Computed values

Compound  System  Method  Remark  Result
mono-Br-terminated Si(100)-(2×1) (one Br bonded to each dimer atom)  etch step (*Si)2(*SiBr)SiBr + H(g) → (*Si)(*SiBr)SiHBr + *Si• (H• breaking the Si-Si back bond), 1.18 nm² cell  transition-state theory on rev-vdW-DF2//r²SCAN+rVV10  r2SCAN+rVV10 missed its lab check on barriers; semilocal DFT tends to lower or remove radicals' barriers; the saddle may be that of another motion  log10 of the rate per vacant site in s⁻¹ for barrier crossing from the gas phase, 1 Torr and 25 °C 5.7; log10 of the rate per vacant site in s⁻¹ for barrier crossing from the gas phase, 1 Torr and 250 °C 5.5; log10 of the rate per vacant site in s⁻¹ for barrier crossing from the gas phase, 1 Torr and 600 °C 5.4
noncrystalline SiO2 with a mixed termination of Me3SiO (2.1 per nm²) and OH (2.1 per nm²)  etch step (*O)3Si(OSi(CH3)3) + H2O(g) → (*O)3Si(OH) + Si(CH3)3(OH)(g) (H2O replacing OSi(CH3)3), at the Si that starts bonded to O at 1.59, O at 1.61, O at 1.65 and O at 1.65 Å, whose 1.59 Å bond breaks, 1.45 nm² cell  transition-state theory on HSE06-D3(BJ)//r²SCAN+rVV10 with a CCSD(T) cluster correction  r2SCAN+rVV10 missed its lab check on barriers; one patch of a glass that a learned potential made; one site of one small amorphous model  base-10 logarithm of the reaction rate in s⁻¹ per unoccupied site, starting from the gaseous reactant at 1 Torr and 25 °C -16.0; base-10 logarithm of the reaction rate in s⁻¹ per unoccupied site, starting from the gaseous reactant at 1 Torr and 250 °C -8.4; base-10 logarithm of the reaction rate in s⁻¹ per unoccupied site, starting from the gaseous reactant at 1 Torr and 600 °C -4.1; log10 of the rate constant in s⁻¹ for reaction from the adsorbed state at 25 °C -10.2; log10 of the rate constant in s⁻¹ for reaction from the adsorbed state at 250 °C -0.9
Ge(111), with one H on each top Ge atom  etch step (*Ge)3GeCl + HCl(g) → (*Ge)2GeCl2 + *GeH (HCl breaking the Ge-Ge back bond), 1.25 nm² cell  transition-state theory on r²SCAN+rVV10  this method missed its lab check on barriers  base-10 logarithm of the reaction rate in s⁻¹ per unoccupied site, starting from the gaseous reactant at 1 Torr and 25 °C -27.2; base-10 logarithm of the reaction rate in s⁻¹ per unoccupied site, starting from the gaseous reactant at 1 Torr and 250 °C -14.2; base-10 logarithm of the reaction rate in s⁻¹ per unoccupied site, starting from the gaseous reactant at 1 Torr and 600 °C -7.2; log10 of the rate constant in s⁻¹ for reaction from the adsorbed state at 25 °C -21.3; log10 of the rate constant in s⁻¹ for reaction from the adsorbed state at 250 °C -7.0
β-Si3N4(0001) surface with 6.0 F atoms and 6.0 NH groups per nm²  etch step (*N)2(*NH)SiF + H2O(g) → (*N)(*NH)SiF(OH) + *NH (H2O breaking the Si-N back bond (to *N)), 1.50 nm² cell  transition-state theory on HSE06-D3(BJ)//r²SCAN+rVV10  r2SCAN+rVV10 missed its lab check on barriers  base-10 logarithm of the reaction rate in s⁻¹ per unoccupied site, starting from the gaseous reactant at 1 Torr and 25 °C -22.6; base-10 logarithm of the reaction rate in s⁻¹ per unoccupied site, starting from the gaseous reactant at 1 Torr and 250 °C -12.3; base-10 logarithm of the reaction rate in s⁻¹ per unoccupied site, starting from the gaseous reactant at 1 Torr and 600 °C -6.7; log10 of the rate constant in s⁻¹ for reaction from the adsorbed state at 25 °C -19.0; log10 of the rate constant in s⁻¹ for reaction from the adsorbed state at 250 °C -6.4; log10 of the rate constant in s⁻¹ for reaction from the adsorbed state at 600 °C 0.3
2 × 1 H-covered (001) surface of cubic 3C-SiC  reaction SiHCl(g) + H* → SiH2Cl* (insertion in a surface bond) at a surface Si atom, 1.52 nm² cell  transition-state theory on rev-vdW-DF2//r²SCAN+rVV10  not checked against measurements  log₁₀ of the rate of crossing the barrier from the gas, per free site, in s⁻¹, at p = 1 Torr and T = 1100 °C 3.1; log₁₀ of the rate of crossing the barrier from the gas, per free site, in s⁻¹, at p = 1 Torr and T = 1350 °C 3.0; log₁₀ of the rate of crossing the barrier from the gas, per free site, in s⁻¹, at p = 1 Torr and T = 1600 °C 2.9; log10 of the rate constant in s⁻¹ from the adsorbed state at 1100 °C 12.1; log10 of the rate constant in s⁻¹ from the adsorbed state at 1350 °C 12.2; log10 of the rate constant in s⁻¹ from the adsorbed state at 1600 °C 12.2
Si0.5Ge0.5(100)(2×1) with one Cl per dimer atom  etch step H(g) → H (on the site's own Ge), with the surface's Ge-Si and Ge-Cl parted, and Si-Cl formed (the first reaction of H• near the Ge-Si back bond of (*Si)GeCl3; once the site has reacted with 2 Cl2), at a site where one Ge atom starts bonded to Cl at 2.17, Cl at 2.17, Cl at 2.17, Si at 2.52 Å, 1.22 nm² cell  transition-state theory on rev-vdW-DF2//r²SCAN+rVV10  r2SCAN+rVV10 missed its lab check on barriers; another bond may react more easily; includes the strain of a crowded layer; one random arrangement of the alloy; semilocal DFT tends to lower or remove radicals' barriers; the path was followed in a higher electronic state  log10 of the rate per vacant site in s⁻¹ for barrier crossing from the gas phase, 1 Torr and 25 °C 2.8; log10 of the rate per vacant site in s⁻¹ for barrier crossing from the gas phase, 1 Torr and 250 °C 3.7; log10 of the rate per vacant site in s⁻¹ for barrier crossing from the gas phase, 1 Torr and 600 °C 4.3
(0001) surface of α-Al2O3, hydroxylated with 5.1 terminal and 5.1 bridging OH per nm²  reaction O-H* + ZrCl4 → O-ZrCl3* + HCl (first ligand exchange), 1.37 nm² cell  transition-state theory on RPBE//r²SCAN+rVV10  r2SCAN+rVV10 missed its lab check on barriers  base-10 logarithm of the forward reaction rate (s⁻¹ per vacant site) for the gaseous reactant at 1 Torr and 400 °C -12.8